Calculated properties

polar o-phase (Pca21) Hf0.5Zr0.5O2 (001) film with 6 layers of metal ions and vacuum on both sides, polar c axis, alternating Hf and Zr planes, 1 O per 26 Å² cell on each surface replaced by 2 Cl apiece, surfaces labeled by the as-cut polarization
functional: LDA on r2SCAN+rVV10 geometries
remark: not checked against measurements; the film left that phase as it relaxed, and what it became depends on the search; rough, as the bare film leaves this phase
energy change from the bare film (per O replaced by 2 Cl, taking up HCl and giving off H2O, negative if favorable): -1.561 eV

polar o-phase (Pca21) HfO2 (001) film with 6 layers of metal ions and vacuum on both sides, Ps along c, 1 × (OH⁻ on the + face, H⁺ on the − face) adsorbed per cell of area 26 Å²
functional: r2SCAN+rVV10
remark: not checked against measurements; rough, as the bare film leaves this phase
energy change from the bare film (per pair of charges put on the faces, taking up H2O, negative if favorable): -1.065 eV